formula & space group & system & functional & electron affinity [eV] \\
\hline
trigonal ZnCdO$_2$ & P3m1 & (11$\bar{2}$0) facet, d$_{slab}$ = 6.9 Å & GGA-PBE & 4.90 \\